Computed values

compound & symmetry & case & theory & D(E) averaged from about 0.2 eV below to about 0.2 eV above E$_{F}$ [states/eV per atom] \\
\hline
Y$_{4}$AgAl$_{3}$ (110) surface & P4/mmm & 7.5 Å thick layer & DFT-PBEsol & 1.087 \\
Y$_{3}$ScIn$_{4}$ & - & (110) thin film, ~10 Å thick, outermost In replaced by Ga & DFT (LDA) & 0.812 \\